[r²SCAN] Ga in place of Si at the interface of SiO2 on Si(001), abrupt model, 1.69×10¹⁴ per cm² (remark: a nearly equal site gives another shift; energies inside the insulator are largely the cost of charging the slab; an idealized interface; this method failed its lab check): energy of an interstitial in bulk SiO2 relative to the main interface site = 1.99 eV
[r2SCAN with HSE06 band edges] La3Se4 on In2AsP(001) (remark: this method failed its lab check): barrier height Φ_Bn = -0.25 eV, barrier height Φ_Bp = 1.00 eV
[r2SCAN+rVV10 with HSE06 band edges] ML SnS/Nb (100) interface (remark: the sheet didn't stay whole; this method failed a lab check: a barrier's change between two contacts, against spectra): barrier height Φ_Bn = 0.952 eV, barrier height Φ_Bp = 1.185 eV
[HSE06 + SOC] InAsP (37.5% P)/InGaAs (56.25% In) heterostructure grown on InP(001): conduction band step from InAs0.625P0.375 to In0.5625Ga0.4375As = -0.033 eV, valence band step from In0.5625Ga0.4375As to InAs0.625P0.375 = -0.063 eV, calculated bandgap of InAs0.625P0.375 = 0.697 eV, calculated bandgap of In0.5625Ga0.4375As = 0.601 eV
[r2SCAN+rVV10 with HSE06 band edges] Tm (10-10)/Gd3NbO7 (010) Schottky contact (remark: this method failed a lab check: a barrier's change between two metals on one substrate; 4f levels left out): barrier height Φ_Bn = 0.52 eV, barrier height Φ_Bp = 3.74 eV
[r²SCAN] Co2Si/BP (001) Schottky junction: interfacial energy σ = 1.61 J/m2
[r2SCAN+rVV10 with HSE06 band edges] WN (0001)/InPO4 (001) Schottky contact (remark: this method failed a lab check: a barrier's change between two metals on one substrate): barrier height Φ_Bn = 1.49 eV, barrier height Φ_Bp = 3.04 eV
[r2SCAN with HSE06's opening] amorphous SiO2/largely crystalline HfO2 with an oxide layer of 75% Ce and 25% Tc (remark: a learned potential made the glass): calculated E_g(slab) = 1.938 eV
[r2SCAN+rVV10] P6/mmm HfB2(11-20) on Pnma SrIn2O4(100): closest atomic contact across the interface = 1.44 angstrom, interface dipole = 0.51 eV
[HSE] SiGe (110) on a CuBr (110) substrate (remark: not checked against measurements): valence band step from CuBr to SiGe = 0.53 eV, conduction band step from CuBr to SiGe = -0.63 eV
[a dielectric-dependent hybrid + SOC] SrTiO3/K0.5Na0.5Nb0.5Sb0.5O3 on SrTiO3(001) (remark: this method failed a lab check: barrier for electrons): conduction band step from SrTiO3 to K0.5Na0.5Nb0.5Sb0.5O3 = 0.703 eV
[r2SCAN+rVV10 with HSE06 band edges] Fm-3m PrN(100) on R-3m GaGeTe(0001) (remark: 4f levels left out): valence band step from GaGeTe to PrN = 0.59 eV, conduction band step from GaGeTe to PrN = 0.21 eV
[r2SCAN+rVV10] TiO2 (112) (I4_1/amd)/As2Te3 (001): ideal work of separation = 0.24 J/m2, closest atomic contact across the interface = 2.89 angstrom, interface dipole = 0.55 eV
[r2SCAN+rVV10] Na(110) on ZrO2(210) (polar orthorhombic hafnia structure) (remark: this method failed a lab check: a work of adhesion's change between two substrates): ideal work of separation = 0.90 J/m2, work of adhesion W_ad (at most 2γ_metal) = 0.53 J/m2, contact angle = 0 deg
[r²SCAN] VCoSi/GaN (10-10) Schottky junction: interfacial energy σ = 2.31 J/m2
[r2SCAN with HSE06 band edges] Pt5Ga3/β-Ga2O3 (100) Schottky junction (remark: this method failed its lab check): barrier height Φ_Bn = 0.53 eV, barrier height Φ_Bp = 3.65 eV
[r2SCAN+rVV10] RuAl (100)/Nb2Se9 (001): closest atomic contact across the interface = 2.42 angstrom, interface dipole = -0.80 eV
[r2SCAN+rVV10 with HSE06 band edges] Zr2N2S (0001) on a CrCl3 (0001) substrate: valence band step from CrCl3 to Zr2N2S = 2.84 eV, conduction band step from CrCl3 to Zr2N2S = 0.36 eV
[r2SCAN+rVV10 with HSE06 band edges] Ga2AsP (100) [zincblende (110)] on a Ca2PI (10-11) substrate: valence band step from Ca2PI to Ga2AsP = 0.19 eV, conduction band step from Ca2PI to Ga2AsP = -0.37 eV
[r2SCAN+rVV10] BaSnF6 (10-10)/monoclinic HfZrO4 (001) [ferroelectric hafnia (100)]: ideal work of separation = 1.34 J/m2, closest atomic contact across the interface = 1.99 angstrom, interface dipole = -0.84 eV
[r²SCAN] ZrSi on a ZrO2 substrate (remark: a learned potential made the glass; this method failed a lab check: effective work function on HfO₂): effective workfunction Φ_eff = 3.743 eV
[r2SCAN+rVV10 with HSE06 band edges] ThTe (100)/TaON (111) Schottky contact (remark: this method failed a lab check: a barrier's change between two metals on one substrate): barrier height Φ_Bn = 0.13 eV, barrier height Φ_Bp = 2.95 eV
[r2SCAN with HSE06 band edges] Mo2N/ZnO (000-1) Schottky junction (remark: this method failed its lab check): barrier height Φ_Bn = -0.07 eV, barrier height Φ_Bp = 2.57 eV
[r2SCAN+rVV10] HfS2 (0001)/CaSc2O4 (100): ideal work of separation = 0.35 J/m2, closest atomic contact across the interface = 2.81 angstrom, interface dipole = 0.42 eV
[r²SCAN] ZrC/AlN (0001) Schottky junction: interfacial energy σ = 1.74 J/m2
[HSE] Ge_Si substitutional impurity at the CoSi2(111)∥Si(111) interface, type-A orientation, 1.95×10¹⁴ cm⁻² (remark: the contact is strongly strained; an idealized interface; the same calculation in r2SCAN failed its lab check): energy with respect to the main interfacial site when replacing Si in the silicon interior = 0.00 eV, dopant energy on the Si lattice site in the third Si atomic layer from the interface, relative to the primary interface site = 0.00 eV, energy at the substitutional site in the second Si atomic layer relative to the main interface site = 0.00 eV, E(Si site, bulk CoSi2) − E(main interface site) = 0.57 eV
[r2SCAN+rVV10 with HSE06 band edges] F-43m AlAs(100) on F-43m GaSb(110): valence band step from GaSb to AlAs = -0.90 eV, conduction band step from GaSb to AlAs = 0.47 eV
[r²SCAN] PdGe/GaN (10-10) Schottky junction: interfacial energy σ = 1.70 J/m2
[r2SCAN+rVV10] Au (111) on a Mo-ended tungsten carbide-structured MoC (0001) substrate: ideal work of separation = 4.06 J/m2, work of adhesion W_ad (at most 2γ_metal) = 2.45 J/m2, contact angle = 0 deg, interfacial separation = 2.25 angstrom
[r2SCAN+rVV10 with HSE06 band edges] ML BiOCl/Mo (111) interface (remark: the sheet didn't stay whole; this method failed a lab check: a barrier's change between two contacts, against spectra): barrier height Φ_Bp = 4.119 eV
[r2SCAN+rVV10 with HSE06 band edges] B13C2 (0001)/AlF3 (0001) Schottky contact (remark: this method failed a lab check: a barrier's change between two metals on one substrate): barrier height Φ_Bn = 3.22 eV, barrier height Φ_Bp = 7.52 eV
[r2SCAN+rVV10] P63mc MoN(10-10) on I-43m Li3NbO4(100) (remark: this method failed a lab check: work of separation): ideal work of separation = 1.63 J/m2